Computed values

1. (010)-oriented PbSnSTe surface (#11), thickness t = 4.3 Å: HSE12 theoretical direct gap E$_g$,dir 2.132 eV